Crystal  Symmetry  Functional  Volume [Å³/atom]
In₂AgAsTe₂  I4̄m2  r2SCAN+SOC  32